DFT results

Formula & Symmetry & System & Method & Remark & Result \\
\hline
ordered Hf$_{2}$In$_{0.5}$Ga$_{0.5}$C & R-3m & 1/1 SL & GGA-PBEsol & - & calculated band gap 0.00 eV \\
Fe1 Mn1 Zn2 Zr4 & P4/mmm & 1/1 SL & MS1 & - & density of states within about 0.4 eV of the Fermi level 0.548 states/eV per atom \\
ordered MnRhCoAl$_{0.5}$Ga$_{0.5}$ & P-4m2 & 1/1 SL & r²SCAN & - & Poisson's ratio (Hill average) 0.263; longitudinal speed of sound in a polycrystal 5.830 km/s; transverse speed of sound in a polycrystal 3.308 km/s; elastic Debye temperature 469.4 K \\
TaNbIr6 & P-6m2 & 1 + 1 superlattice & mBEEF & - & energy of formation -0.70 eV per atom \\
Ni1 Pt1 Sc3 Ti1 & Pmma & 2/2 SL & HSE & - & density of states within about 0.4 eV of the Fermi level 0.583 states/eV per atom \\
ordered Hf$_{0.5}$Ti$_{0.5}$GeO$_{4}$ & P2/c & 2/2 SL & HSE & - & onset of strong absorption (10 per μm) 4.387 eV; reflectance at 589 nm 13.64 %; refractive index at 589 nm 2.171; extinction coefficient at 589 nm 0.000; refractive index at 193 nm 2.524; extinction coefficient at 193 nm 0.743 \\
ordered CuAl$_{0.5}$Ga$_{0.5}$O$_{2}$ & P2/c & 2/2 SL & AM05 & doubtful & hole mass (harmonic mean over directions) 1.966 m_e \\
Sc6Ru4FeCo & Pmma & 2 + 2 superlattice & GGA-PBEsol & - & density 6.997 g/cm³; mean distance to the nearest neighbour 2.706 Å; lattice constant a 4.437 Å; lattice constant b 3.163 Å; lattice constant c 26.68 Å; mean distance from Co to its 8 nearest neighbours 2.713 Å \\
ordered Cs$_{0.5}$Rb$_{0.5}$BrCl$_{2}$ & R-3m & 1/1 SL & GGA-PBEsol & - & calculated band gap 2.28 eV \\
Ni2GaSnAl & P2/c & 2 + 2 superlattice & r2SCAN-L & doubtful: it includes the strain energy of another functional's geometry & energy of formation -0.33 eV per atom \\
Cu1 Mn1 Na1 Se1 Te1 & P3m1 & 1/1 SL & BEEF-vdW & - & largest spin moment on one atom 4.237 μB \\
Mo3 Rh1 & Pm-3n & - & DFT-LDA & doubtful: it includes the strain energy of another functional's geometry & energy of formation 0.00 eV per atom \\
Cr2Ru5Rh5 & Pmmm & 1 + 1 superlattice & TASK & - & density of states within about 0.4 eV of the Fermi level 1.071 states/eV per atom \\
Ni2 Pt2 Ti1 & P2/c & 2/2 SL & r²SCAN & - & net moment 0.27 μB per atom \\
YScN2 & P4/mmm & 1 + 1 superlattice & HSE & - & volume 13.0 Å³ per atom \\
Pb1 S1 Se1 & P2$_{1}$2$_{1}$2 & 2/2 SL & r2SCANh & - & onset of strong absorption (10 per μm) 1.577 eV; reflectance at 589 nm 29.03 %; refractive index at 589 nm 3.079; extinction coefficient at 589 nm 0.845; refractive index at 193 nm 1.631; extinction coefficient at 193 nm 1.935 \\
Na2SrCaSb2 & P-4m2 & 1 + 1 superlattice & r²SCAN & - & energy of formation -0.96 eV per atom \\
Cu2 In2 Pd1 Pt1 Zr2 & Pmmm & 2/2 SL & r²SCAN & - & mean distance from Pt to its 8 nearest neighbours 2.828 Å \\
CuPtAl3 & P2/m & 1 + 1 superlattice & GGA-PBEsol & - & bulk modulus 139 GPa \\
Fe1 Ge1 La1 & P4/nmm & - & MACE-MPA-0 (machine-learned potential) & - & volume 20.7 Å³ per atom \\
ordered Mg$_{2}$Zn$_{0.5}$Hg$_{0.5}$As$_{2}$ & P3m1 & 1/1 SL & WC & - & energy of formation -0.47 eV per atom \\
HfTiInAl & P4mm & - & r²SCAN & - & lattice constant a 2.973 Å; lattice constant c 8.481 Å; density 8.153 g/cm³; mean distance to the nearest neighbour 2.881 Å; mean distance from Al to its 12 nearest neighbours 2.904 Å \\
ordered TaAs$_{0.5}$P$_{0.5}$ & Imm2 & 3/3 SL & r²SCAN & - & density 11.71 g/cm³; mean distance to the nearest neighbour 2.560 Å; lattice constant a 3.374 Å; lattice constant b 3.387 Å; lattice constant c 34.81 Å; mean distance from P to its 6 nearest neighbours 2.551 Å \\
Co1 Ir1 Mo2 Rh2 Ta2 & Pmmm & 1/1 SL & r²SCAN & - & mean distance from Co to its 12 nearest neighbours 2.730 Å \\